| crystal | space group | system | theory | remark | result |
|---|---|---|---|---|---|
| Ti10VSb5 | No. 5 | neutral Sb monovacancy (next to 8 Ti and 2 V), supercell of 32 atoms | N12 | doubtful: the average over energy may be far from the value at the Fermi level itself, and can even change the other way | D(E) averaged from about 0.4 eV below to about 0.4 eV above EF 1.165 states/eV per atom |
| (100)-oriented Ba4SbTe2Cl surface | No. 139 | film 3.4 angstroms in thickness | r2SCAN+D3(BJ)-ATM | - | surface energy 0.4 J/m^2 |